Task: estimate the RPBE//r2SCAN+rVV10 result for a neutral N atom on As's site in AlAs(110) clean surface (1.36 nm² cell) (remark: r2SCAN+rVV10 missed its lab check).
Answer: segregation energy from the sixth atomic layer to the top atomic layer (negative if favourable) -0.36 eV, segregation energy from the sixth atomic layer to the second atomic layer (negative if favourable) -0.37 eV, segregation energy from the sixth atomic layer to the third atomic layer (negative if favourable) 0.11 eV and segregation energy from the sixth atomic layer to the fourth atomic layer (negative if favourable) -0.05 eV

Q: What does HSE06-D3(BJ)//r2SCAN+rVV10 give for a neutral N atom on Ge's site in H/Ge(110) (1.36 nm² cell) (remark: r2SCAN+rVV10 missed its lab check; its electronic state is in doubt)?
A: The segregation energy from the sixth atomic layer to the top atomic layer (negative if favourable) is -1.73 eV and the segregation energy from the sixth atomic layer to the second atomic layer (negative if favourable) is -0.47 eV.

Task: estimate the HSE06-D3(BJ)//r2SCAN+rVV10 result for a neutral Si atom on In's site in InSb(110) clean surface (1.80 nm² cell) (remark: r2SCAN+rVV10 missed its lab check).
Answer: segregation energy from the sixth atomic layer to the top atomic layer (negative if favourable) -0.61 eV, segregation energy from the sixth atomic layer to the second atomic layer (negative if favourable) -0.29 eV, segregation energy from the sixth atomic layer to the third atomic layer (negative if favourable) -0.11 eV and segregation energy from the sixth atomic layer to the fourth atomic layer (negative if favourable) -0.02 eV

Task: estimate the RPBE//r2SCAN+rVV10 result for a neutral Ga atom on Ge's site in H-covered Ge(110) (1.36 nm² cell) (remark: r2SCAN+rVV10 missed its lab check).
Answer: segregation energy from the sixth atomic layer to the top atomic layer (negative if favourable) 0.20 eV, segregation energy from the sixth atomic layer to the second atomic layer (negative if favourable) 0.08 eV, segregation energy from the sixth atomic layer to the third atomic layer (negative if favourable) 0.03 eV, segregation energy from the sixth atomic layer to the fourth atomic layer (negative if favourable) 0.00 eV and segregation energy from the sixth atomic layer to the top atomic layer, with that site's H gone to the gas as ½ H2 (negative if favourable) 0.07 eV